First-principles data

HSE06 (relaxed in HSE06) run on O vacancy in amorphous In–Ga–Zn–O with a cation ratio In:Ga:Zn of 3:2:1, averaged over samples (remark: a learned potential made the glass; not checked against measurements; the RPA puts such levels lower in energy) finished: depth of the thermodynamic transition level ε(+2/0) below the CBM, using the most stable site for each charge = -0.17 eV
DD-RSH-CAM run on 3R-MoS2, Fe replacing Mo (FeMo) (remark: less sure for a partly filled d or f shell; this method missed its lab check) finished: double acceptor level (1-/2-) below Ec = 0.42 eV
HISS run on N on O's site in amorphous In-Zn oxide (In:Zn = 1:5), at an O site originally bonded to Zn at 2.08 Å, Zn at 2.08 Å, In at 2.20 Å, In at 2.31 Å (remark: a learned potential made the glass; not checked against measurements, and a related check on crystals missed; a single hole may be bound too weakly; one site in one model; includes a lasting rearrangement of the glass) finished: donor level (1+/0) below Ec = 0.77 eV, donor level (1+/0) above Ev = 2.18 eV
HSE06 run on N on O's site in amorphous Ga-Zn oxide (Ga:Zn = 1:1), at an O site originally bonded to Ga at 1.85 Å, Ga at 1.89 Å, Zn at 2.12 Å, Zn at 2.25 Å (remark: a learned potential made the glass; not checked against measurements, and a related check on crystals missed; a single hole may be bound too weakly; one site in one model) finished: donor level (1+/0) below Ec = 1.82 eV, acceptor level (0/1-) below Ec = 1.31 eV, donor level (1+/0) above Ev = 1.00 eV, acceptor level (0/1-) above Ev = 1.52 eV
HSE06 (relaxed in HSE06) run on interstitial O in amorphous In-Ga-Zn oxide (In:Ga:Zn = 1:3:2), at a site where it rests at charge 0 as a peroxide ion, with O bonded to Ga at 1.88 Å, Zn at 2.05 Å, and O bonded to Zn at 2.13 Å, In at 2.21 Å (remark: a learned potential made the glass; not checked against measurements, and a related check on crystals missed; one site in one model; includes a lasting rearrangement of the glass) finished: acceptor level (0/1-) below Ec = 0.64 eV, double acceptor level (1-/2-) below Ec = 1.56 eV, transition level (0/2-) above Ev = 1.75 eV, acceptor level (0/1-) above Ev = 2.21 eV, double acceptor level (1-/2-) above Ev = 1.29 eV
HSE06 (relaxed in HSE06) run on O vacancy filled by one H in amorphous Al-Sn-Zn oxide, Al:Sn:Zn atomic ratio 1:2:4, site-averaged (remark: a learned potential made the glass; not checked against measurements; the RPA puts such levels lower in energy; some of its traps are shallow in r2SCAN, and may ionise in a larger cell; at some sites another trap is over 1 eV lower) finished: transition level (1+/1-) below Ec = -0.38 eV, Ec − E(+1/-1), both charge states taken after any downhill hop = -0.41 eV
r2SCAN run on interstitial O in a non-crystalline In-Ga-Zn mixed oxide (In:Ga:Zn = 2:1:2 by moles of metal), site whose relaxed geometry at charge 0 is a peroxide anion, cation neighbors Zn at 1.94 and 1.95 Å for one O, Ga at 1.90 Å and Zn at 2.10 Å for its partner (remark: a learned potential made the glass; not checked against measurements, and a related check on crystals missed; the RPA puts such levels lower in energy; one site in one model; includes a lasting rearrangement of the glass) finished: transition level (0/2-) below Ec = 0.53 eV
HSE06 (relaxed in HSE06) run on N dopant at the O site of amorphous Ga-Zn-O with cation ratio Ga:Zn = 1:2, site-averaged (remark: a learned potential made the glass; not checked against measurements, and a related check on crystals missed; the RPA puts such levels lower in energy) finished: transition level (1+/1-) below Ec = 1.27 eV
DD-PBE0 run on interstitial O in a non-crystalline In-Ga-Zn mixed oxide (In:Ga:Zn = 4:1:1 by moles of metal), site whose q = 0 relaxed structure is a peroxide, In–O distances 2.15 and 2.37 Å to one O and 2.15, 2.28 and 2.38 Å to its partner (remark: a learned potential made the glass; not checked against measurements, and a related check on crystals missed; one site in one model; includes a lasting rearrangement of the glass) finished: transition level (0/2-) below Ec = 1.13 eV, transition level (0/2-) above Ev = 1.81 eV
DD-PBE0 run on O_i in a-In-Zn-O (In:Zn = 5:1), at a site where it rests at charge 0 as a peroxide ion, with O bonded to In at 2.31 Å, In at 2.36 Å, In at 2.42 Å, and O bonded to Zn at 2.06 Å, In at 2.20 Å, In at 2.39 Å (remark: a learned potential made the glass; not checked against measurements, and a related check on crystals missed; a single hole may be bound too weakly; one site in one model; a lower form of another sort isn't counted) finished: acceptor level (0/1-) below Ec = 0.01 eV
DD-PBE0 run on self-trapped holes (a peroxide at charge +2) in amorphous Ga-Zn oxide (Ga:Zn = 2:1), localized within a few Å of an O site at the valence band maximum, originally coordinated by one Ga (1.82 Å) and two Zn (1.85, 1.91 Å) (remark: a learned potential made the glass; not checked against measurements, and a related check on crystals missed; one site in one model) finished: transition level (2+/0) below Ec = 2.96 eV, transition level (2+/0) above Ev = 1.54 eV
HSE06 run on self-trapped holes (a peroxide at charge +2) in amorphous InGaZnO4 of low density (5.53 g/cm³), within a few Å of an O site at the valence band maximum, originally coordinated to one Ga (1.95 Å) and three Zn (1.97, 2.04, 2.08 Å) (remark: a learned potential made the glass; not checked against measurements, and a related check on crystals missed; a single hole may be bound too weakly; one site in one model; includes a lasting rearrangement of the glass; a lower form of another sort isn't counted) finished: double donor level (2+/1+) below Ec = 0.48 eV, donor level (1+/0) below Ec = 2.13 eV, double donor level (2+/1+) above Ev = 1.91 eV, donor level (1+/0) above Ev = 0.26 eV
DD-PBE0 run on F_O in amorphous In-Ga-Zn-O (In:Ga:Zn = 1:4:1), on a host O site, original nearest neighbours Ga (1.82 Å), Ga (1.83 Å) and Zn (2.02 Å) (remark: a learned potential made the glass; not checked against measurements; one site in one model; one of its charges may have a lower form; the ion has left its site, so it's more like an interstitial near a neutral vacancy; it settled at another place or with other bonds; includes a lasting rearrangement of the glass) finished: transition level (1+/1-) below Ec = -0.05 eV
HISS run on N on O's site in amorphous In-Ga-Zn oxide (In:Ga:Zn = 2:2:1), at an O site originally bonded to Ga at 1.85 Å, Ga at 1.86 Å, In at 2.25 Å (remark: a learned potential made the glass; not checked against measurements, and a related check on crystals missed; one site in one model; includes a lasting rearrangement of the glass) finished: transition level (1+/1-) below Ec = 1.06 eV, transition level (1+/1-) above Ev = 2.32 eV
r2SCAN run on an interstitial O2 molecule in amorphous Ga-Zn oxide (Ga:Zn = 5:1), mean over sites beside voids (remark: a learned potential made the glass; not checked against measurements, and a related check on crystals missed) finished: transition level (0/2-) below Ec = 0.74 eV, acceptor level (0/1-) below Ec = 0.82 eV, double acceptor level (1-/2-) below Ec = 0.65 eV
HSE06 run on an O vacancy in amorphous In-Si oxide (In:Si = 5:1), mean over 10 sites with 2 In + 1 Si around the O site (remark: a learned potential made the glass; not checked against measurements; the RPA puts such levels lower in energy; leaves out sites that trap nothing; some of its traps are shallow in r2SCAN, and may ionise in a larger cell) finished: thermodynamic +2/0 transition level measured down from the CBM, both charges on a single site = -0.73 eV